We ran r2SCAN with spin–orbit coupling on Ag2SiTe3 (space group Cmc21) and found that its r2SCAN gap with the coupling is 0.76 eV. When C15H10Cl3NO2 (space group P-1, triclinic) is calculated with r2SCAN with spin–orbit coupling, the r2SCAN gap with the coupling is 2.69 eV. As measured, ZrTe5 (phase not stated) has a band gap of 0.01 eV (single crystal, 3e+16 carriers per cm³, approximate, self-flux grown, resistivity peak at 80 K, magneto-optical transmission). We ran r2SCAN with spin–orbit coupling on zirconium pentatelluride (space group Cm, monoclinic) and found that its r2SCAN gap with the coupling is 0.18 eV. We ran r2SCAN with spin–orbit coupling on BaMg2Cl6 (space group P-31m, trigonal) and found that its r2SCAN gap with the coupling is 6.34 eV. We ran r2SCAN with spin–orbit coupling on C24H34Cl4N2O4Ti (space group P-1, triclinic) and found that its r2SCAN gap with the coupling is 2.07 eV. When C14H8N6O2 (space group P21/c, monoclinic) is calculated with r2SCAN with spin–orbit coupling, the r2SCAN gap with the coupling is 1.83 eV. When CsRb3K2Bi2 (space group P3m1) is calculated with r2SCAN with spin–orbit coupling, the r2SCAN gap with the coupling is 0.00 eV. When molybdenum dioxydifluoride (space group Pmc21, orthorhombic) is calculated with r2SCAN with spin–orbit coupling, the r2SCAN gap with the coupling is 3.02 eV. When ordered BaTe0.5Se0.5 (space group P4/mmm, tetragonal) is calculated with r2SCAN with spin–orbit coupling, the r2SCAN gap with the coupling is 1.86 eV. We ran r2SCAN with spin–orbit coupling on C31H26N2O4S2 (space group P1) and found that its r2SCAN gap with the coupling is 1.04 eV. When C17H14O3 (space group Cmc21, orthorhombic) is calculated with r2SCAN with spin–orbit coupling, the r2SCAN gap with the coupling is 2.91 eV. We ran r2SCAN with spin–orbit coupling on Sn3BrF5 (space group P21/c) and found that its r2SCAN gap with the coupling is 3.36 eV.